Calculated properties

As2Te2S (No. 2) by r²SCAN+rVV10 -> electron mass (at 2° from a) 0.14 m_e, electron mass (at 16° from the normal to the ac plane) 0.75 m_e, electron mass (at 20° from c) 1.1 m_e
La2MgTiO6 (lanthanum magnesium titanate) (No. 12) by r2SCAN meta-GGA -> gap slope with pressure 8.0 meV/GPa, theoretical gap slope with log volume -1.29 eV, theoretical least direct gap slope with log volume -1.57 eV, hydrostatic bulk modulus 161 GPa
Ir5In2Sn5 (I4mm) by r2SCAN meta-GGA -> elastic constant (C11) 245 GPa, elastic constant (C12) 131 GPa, elastic constant (C13) 102 GPa, elastic constant (C33) 236 GPa, elastic constant (C44) 52.6 GPa, elastic constant (C66) 93.5 GPa
FrHS2O6F2 (No. 15) by r2SCAN meta-GGA -> electron mass (along b) 0.51 m_e, electron mass (at 8° from [10−1]) 0.54 m_e, electron mass (at 18° from [101]) 0.55 m_e